[r2SCAN meta-GGA] CrFeAlB2 in Amm2: d ln μ/d ln V of the magnetic moment μ = 2.72, incompressibility K = 217 GPa
[r2SCAN meta-GGA] EuAgP in P63/mmc: d ln μ/d ln V of the magnetic moment μ = 0.02, incompressibility K = 61.7 GPa
[r2SCAN meta-GGA] Ti6PdGaN2 in Fm-3m: d ln μ/d ln V of the magnetic moment μ = 1.19, incompressibility K = 185 GPa
[r2SCAN meta-GGA] Ti5Pd4In in Pmmm: d ln μ/d ln V of the magnetic moment μ = 1.12, incompressibility K = 144 GPa
[r2SCAN meta-GGA] Mn5Ir in C2/m: d ln μ/d ln V of the magnetic moment μ = 0.75, incompressibility K = 104 GPa
[r2SCAN+rVV10] MnV2Se4S2 in R3m: d ln μ/d ln V of the magnetic moment μ = 0.49, incompressibility K = 33.9 GPa
[r2SCAN meta-GGA] Ti4CoNi in F-43m: d ln μ/d ln V of the magnetic moment μ = 5.01, incompressibility K = 153 GPa
[r2SCAN meta-GGA] Fe5Ge3 in Cmcm: d ln μ/d ln V of the magnetic moment μ = 0.94, incompressibility K = 140 GPa
[r2SCAN meta-GGA] Sr5Ga2Bi in I4/mcm: d ln μ/d ln V of the magnetic moment μ = -0.12, incompressibility K = 27.2 GPa
[r2SCAN meta-GGA] SmCrB4 in Pbam (remark: 4f moments left out): d ln μ/d ln V of the magnetic moment μ = 1.92, incompressibility K = 196 GPa
[r2SCAN meta-GGA] Hf2FeAu in P4/mmm: d ln μ/d ln V of the magnetic moment μ = 1.76, incompressibility K = 149 GPa
[r2SCAN meta-GGA] FePt6Zn5 in Immm: d ln μ/d ln V of the magnetic moment μ = 0.32, incompressibility K = 199 GPa